DFT results

We ran our DFT code (PBEsol) on the defect formed in monolayer MoS₂ by removing 3 Mo and introducing 1 H (model 516112) and found that its energy difference ΔE with respect to the starting configuration is -2.77 eV.
We ran r²SCAN on CsF₇PbZr in Cmc2₁ and found that its D_calc is 4.95 g/cm^3 and its atomization energy per atom is 4.98 eV/atom.
We ran our DFT code (LDA) on the MoC electrode on a bilayer dielectric of 2.8-nm-thick HfO₂ and 0.4-nm-thick SiO₂ with 1 fluorine atom(s) in the oxygen plane and found that its threshold gate voltage is -0.252 V, its log10(JG) is -3.96 A/cm², its Φm,eff is 3.95 eV and its interface separation work (W_sep) is 2.27 J m⁻².
We ran r²SCAN on BaY2BeO5 in I4/mcm and found that its D_calc is 6.03 g/cm^3, its formation energy with respect to competing phases is 39 meV per atom and its atomization energy per atom is 6.55 eV/atom.
We ran HSE06+D3 on CuGaI₄ in I4̄ and found that its calculated electronic band gap is 2.74 eV.
When the (121) surface of Pt3P2 in Pccn is calculated with r²SCAN, the vacuum work function is 5.11 eV.
We ran VASP (LDA) on Ce:{Lu₉Y₃}[Al₈](Al₁₂)O₄₈ and found that its cell constant of the host material (a) is 11.772 Å and its photon energy of the emitted light is 2.466 eV.
When the F–Si(O)(O)–O–Si–Br dimer (ε = +1%) is calculated with PBE, the energy cost of strain and steric crowding is 0.43 eV per dimer.
We ran VASP (PBE, half hole) on the H₃CO–Si(O)(O)–Si(O)–NH₂ dimer under +1.5% strain and found that its core-level shift (CLS) of O 1s is 0.40 eV and its Si 2p binding energy shift of the left atom is 2.49 eV.
When Nb2Sn5 in P-1 is calculated with r2SCAN+rVV10, the total magnetic moment per atom is 0.00 Bohr magnetons per atom.
We ran r²SCAN on Mg₂O₃Zn in Immm and found that its E_form is -2.50 eV/atom.
We ran VASP (mBJ) on wz-GaN (thickness t = 3 µm, doping N = 1 × 10¹⁶ cm⁻³) and found that its electrical breakdown voltage is 754 V and its electron drift speed at breakdown is 0.879 10⁷ cm/s.
When L1_2-Al₃Sc (Sc richness = 0.3) is calculated with PBE surface energies in the Wulff construction, the {100} facet fraction is 29.2 % and the area fraction of the dominant facets is 45.0 %.
We ran r2SCAN+rVV10 on the (0001) surface of Ta2CdC in P63/mmc and found that its surface formation energy is 1.87 J m⁻².
We ran HSE06 on threefold F beside Ge and La in ZrO2 at Δμ(O) = −3.1 eV and found that its thermodynamic trap depth for the first electron is 0.990 eV, its optical trap depth E_opt for the first electron is 2.89 eV and its E_binding is 0.974 eV.
When F₆RbSb in R3̄ is calculated with HSE06, the calculated electronic band gap is 7.77 eV.
We ran HSE06 on NiInAsO6 in P42nm and found that its calculated smallest direct gap is 1.48 eV.
When the (100) surface of InTe in Fm-3m is calculated with PBE, the vacuum work function is 4.45 eV.
When Al₃Li₂O₈Ta(101̄4) in R3̄m (another cut) is calculated with r²SCAN, the surface formation energy is 1.98 J m⁻².
When Hf₇N₁₂Ti₄ in R3̄m is calculated with r²SCAN, the D_calc is 10.11 g/cm^3 and the atomization energy per atom is 7.05 eV/atom.
We ran r²SCAN on CsNaP₄Pd₄ in P4/mmm and found that its E_form is -0.51 eV/atom.
When I₃PZn₃ in Pm is calculated with HSE06, the calculated smallest direct gap is 3.07 eV.
We ran r2SCAN+rVV10 on KP₃Si₃ in P2/m (no spin) and found that its volume is 24.4 Å³ per atom.
When Pd/Pt(111), 200 °C is calculated with our DFT code (PBE), the d-band center relative to the Fermi level is -1.88 eV, the lowest energy of exchange with the subsurface layer is -0.05 eV, the frequency of the M–CO stretching mode for atop-bound CO is 464 cm-1 and the desorption temperature is 538 K.
When O₄Sc₂Zn spinel is calculated with r²SCAN (remark: without LO-TO splitting), the highest optical phonon frequency at Γ is 633 cm-1.
When AgLuTe₂ in P4̄2₁m is calculated with r2SCAN+rVV10, the E_form is -1.00 eV/atom.
When CaIn₂Te₄ in Cccm is calculated with r2SCAN+rVV10, the volume is 33.9 Å³ per atom.
We ran r2SCAN with independent particles and HSE06's gap on cubic double perovskite AlNbO₆Sr₂ (gap: HSE06, wavelength: 589, thickness: 500) and found that its polarization-dependent absorption edge shift is 0.00 eV, its α at λ = 589 nm is 0.00 per μm, its ε∞ (IPA) is 4.16 and its constringence is 30.1.
When Pd on Pd(100) at −2% strain, at 530 K and 0.5 ML/s is calculated with PBE, the surface diffusion barrier on terraces is 0.703 eV.
When KAuO2 in Pmmm is calculated with HSE06, the calculated electronic band gap is 2.88 eV.
When CsLiO₄Y₂ in P6₃/mmc is calculated with r²SCAN, the volume is 15.2 Å³ per atom.
When KMoNaO₄ in Pnma is calculated with r²SCAN, the E_form is -2.23 eV/atom.